Crystal  Case  Method  Remark  Result
bare InP(110)  etch step (*F)(*P)(*PF)2InF2 → the surface without it + InF3(g) (InF3 leaving; once the site has reacted with 3 F2), 1.47 nm² cell  RPBE//r²SCAN+rVV10  not checked against measurements; a lower path may exist; it's only for a move to another site; other bonds change too; the saddle may be that of another motion  max_(i<j) (Ej − Ei) along the reaction path, including desorption 1.15 eV
monoclinic-phase Hf0.5Zr0.5O2 (P21/c) with 1.56% of anion sites occupied by S  stress-free, Hf16Zr16O63S SQS supercell, one configuration  HSE  not checked against measurements  minimum pseudocubic lattice parameter 5.143 Å; intermediate pseudocubic lattice parameter 5.226 Å; pseudocubic long-axis length 5.281 Å